Simulation summary

orthorhombic Bi$_{2}$S$_{3}$(100) with a cubic Si(110) overlayer by r2SCAN+rVV10 => work of separation per unit area 1.34 J/m^2, minimum interfacial distance 2.13 Å, interfacial dipole 0.163 eV